DFT results

r²SCAN predicts that intermetallic Y3Ga3Al2 [Cmcm] has an average Bader charge of Y of 1.49 e, an average Bader charge of Ga of -1.79 e and an average Bader charge of Al of 0.46 e.
r²SCAN predicts that cerium gadolinium sulfide (CeGd3S4) [C2/m] has an average Bader charge of Ce of 1.50 e, an average Bader charge of Gd of 1.62 e and an average Bader charge of S of -1.59 e.
r²SCAN predicts that intermetallic PtGa3 [Cmcm] has an average Bader charge of Pt of -1.36 e and an average Bader charge of Ga of 0.45 e.
r²SCAN predicts that Hf2N (dihafnium nitride) [I41/amd] has an average Bader charge of Hf of 1.06 e and an average Bader charge of N of -2.11 e.
r²SCAN gives europium aluminum germanide (EuAl2Ge2) [P-3m1] an average Bader charge of Eu of 1.32 e, an average Bader charge of Al of 1.74 e and an average Bader charge of Ge of -2.40 e.
r²SCAN+rVV10 predicts that tungstenite (tungsten(IV) sulfide) [P63/mmc] has an average Bader charge of W of 1.46 e and an average Bader charge of S of -0.73 e.
r²SCAN+U gives yttrium nickel platinum oxide (Y2NiPtO6) [P21/c] an average Bader charge of Y of 2.25 e, an average Bader charge of Ni of 1.33 e, an average Bader charge of Pt of 1.51 e and an average Bader charge of O of -1.22 e.
r²SCAN predicts that thorium selenide (Th2Se5) [Pbcn] has an average Bader charge of Th of 2.24 e and an average Bader charge of Se of -0.90 e.
r²SCAN+U+rVV10 predicts that thallium strontium vanadium chloride (Tl2SrVCl6) [R-3] has an average Bader charge of Tl of 0.77 e, an average Bader charge of Sr of 1.62 e, an average Bader charge of V of 1.46 e and an average Bader charge of Cl of -0.77 e.
r²SCAN gives Sr3(AsO4)2 (tristrontium diarsenate) [P21/c] an average Bader charge of Sr of 1.68 e, an average Bader charge of As of 2.80 e and an average Bader charge of O of -1.33 e.
r²SCAN gives La5Pt2Sn [I4/mcm] an average Bader charge of La of 1.21 e, an average Bader charge of Pt of -2.03 e and an average Bader charge of Sn of -1.99 e.
r²SCAN+U gives Na2UCl6 [P42/mnm] an average Bader charge of Na of 0.89 e, an average Bader charge of U of 2.46 e and an average Bader charge of Cl of -0.71 e.
r²SCAN predicts that intermetallic Mn4NiIrAl2 [P-4m2] has an average Bader charge of Mn of 0.26 e, an average Bader charge of Ni of -1.26 e, an average Bader charge of Ir of -2.80 e and an average Bader charge of Al of 1.50 e.
r²SCAN+rVV10 gives BaAgCmSe3 [Cmcm] an average Bader charge of Ag of 0.13 e, an average Bader charge of Ba of 1.46 e, a ⟨q_Bader⟩(Cm) of 1.76 e and an average Bader charge of Se of -1.12 e.
r²SCAN gives intermetallic CeCuAl [P-62m] an average Bader charge of Ce of 1.19 e, an average Bader charge of Cu of -1.34 e and an average Bader charge of Al of 0.15 e.
r²SCAN+rVV10 predicts that TlCuSnCl6 [P-31c] has an average Bader charge of Tl of 0.79 e, an average Bader charge of Cu of 0.74 e, an average Bader charge of Sn of 2.09 e and an average Bader charge of Cl of -0.60 e.
r²SCAN predicts that intermetallic VPd9Cu2 [P4/mmm] has an average Bader charge of V of 1.31 e, an average Bader charge of Pd of -0.21 e and an average Bader charge of Cu of 0.30 e.
r²SCAN+rVV10 gives RbZnIBr2 [P21/m] an average Bader charge of Rb of 0.86 e, an average Bader charge of Zn of 0.95 e, an average Bader charge of I of -0.57 e and an average Bader charge of Br of -0.62 e.
r²SCAN predicts that intermetallic NbPd6Bi [P4/mmm] has an average Bader charge of Nb of 1.53 e, an average Bader charge of Pd of -0.34 e and an average Bader charge of Bi of 0.48 e.
r²SCAN gives CuTi6N4 [Cmcm] an average Bader charge of Cu of -1.76 e, an average Bader charge of Ti of 1.54 e and an average Bader charge of N of -1.87 e.
r²SCAN gives neodymium rhodium carbide (NdRh3C) [Pm-3m] an average Bader charge of Nd of 1.56 e, an average Bader charge of Rh of -0.25 e and an average Bader charge of C of -0.81 e.
r²SCAN predicts that La2Zn4Ga3Ge [P-4m2] has an average Bader charge of La of 1.48 e, an average Bader charge of Zn of -0.21 e, an average Bader charge of Ga of -0.48 e and an average Bader charge of Ge of -0.65 e.
r²SCAN gives CaPd4Ga2 [P42/mnm] an average Bader charge of Ca of 1.43 e, an average Bader charge of Pd of -0.53 e and an average Bader charge of Ga of 0.33 e.
r²SCAN gives Sc3HfC2Se2 [P3m1] an average Bader charge of Sc of 1.72 e, an average Bader charge of Hf of 1.95 e, an average Bader charge of C of -2.22 e and an average Bader charge of Se of -1.33 e.